Calculated properties

- ScSe2, free-standing 2D crystal: HISS calculated maximum gap around the Fermi energy 3.028 eV, calculated occupied-unoccupied gap 3.028 eV
- rutile F2Ni, Sb atom occupying a Ni lattice site (SbNi), 1 out of 8: r2SCAN+rVV10 (remark: doubtful: the moment doesn't fit the electron count, so bands are partly filled on this k-mesh) calculated maximum gap around the Fermi energy 2.489 eV, calculated occupied-unoccupied gap 0.000 eV [lab value: undoped F2Ni (P42/mnm): band gap = 9.0 eV]
- In4Se3S, neutral Se vacancy (site 3 of 6) in a sheet, 32-atom cell: r2SCAN+rVV10 (remark: doubtful) ionization potential 5.76 eV
- Mn4Nb5W (space group P4/mmm), (101) slab, film thickness 6.0 Å: HSE (remark: doubtful: the cells may be in different spin or electronic states, so their differences needn't come from the stated change) electron work function 4.03 eV
- InNbO4 (space group P2/c), Re atom occupying a Nb lattice site (ReNb), 1 out of 4: optB88-vdW total spin moment per cell 2 μ_B, maximum atom-resolved spin moment 1.423 μ_B
- TlSe-type In0.5Ga0.5Se: r2SCAN+D3(BJ)-ATM formation energy from the elements -0.63 eV atom⁻¹
- LuPb2 (space group I4/mmm), (101) slab, film thickness 10.9 Å: WC (remark: doubtful: it includes the strain energy of another functional's geometry) surface formation energy 0.76 J/m²
- La4Ag3Sn (space group I4/mmm): HSE N(E) within ~0.2 eV of EF 0.833 states/eV per atom
- ordered InSe0.5S0.5 (space group Pmn2_1): rVV10 mean atomic volume 29.0 Å³ per atom
- TaMnB4 (space group P6/mmm): GGA-PBEsol cell parameter a 3.045 Å, length of lattice vector c 6.126 Å
- GaPdSrZn (space group R3m), neutral Pd-on-Ga antisite defect (PdGa), 32-atom supercell: r²SCAN N(E) within ~0.4 eV of EF 0.436 states/eV per atom
- AlIn2Zr3 (space group P4/mmm), neutral H interstitial (H_i), 24-atom supercell: HSE N(E) within ~0.4 eV of EF 0.473 states/eV per atom